DFT results

formula; space group; case; theory; remark; result
CsRbHCl; R3m, #160; under biaxial strain of +0.8% in the (0001) plane; PET-OMat-S (machine-learned potential); without LO-TO splitting; highest Γ-point phonon frequency 475 cm^-1
Ba₂Au₄ZnGaIn₂; C222, #21; -; HSE; -; N(E) within ~0.2 eV of EF 0.485 states/eV per atom
Ca₂MgSe₃; P3̄m1, #164; -; WC; -; ΔEf -1.79 eV per atom
GaAl₂B₂N₅; Cm, #8; -; B3LYP; -; calculated bandgap energy 4.96 eV